Simulation summary

SiO2(101) (α-cristobalite, 4.9 single silanols/nm²), band of the antisymmetric Si-O stretch of O bonded to two Si (one mode per cell) at the reacting site after the step O-H* + SiH3(NiPr2) → O-SiH3* + HNiPr2, 1.6 nm² cell; r2SCAN+rVV10 (remark: the product may have lower forms); average bond length for the stretching mode 1.619 Å; bond-parallel Cartesian force constant k∥ between the two bonded atoms 27.1 eV/Å²
otherwise H-covered Si(001)-2×1, band of the Si-C stretch of CH3 bonded to Si (one mode per cell) at the reacting site after the step SiH3CH3(g) → SiH3* + CH3* (at the two atoms of one dimer (bare Si and bare Si)), 2.4 nm² cell; rev-vdW-DF2 (remark: the product may have lower forms); average bond length for the stretching mode 1.909 Å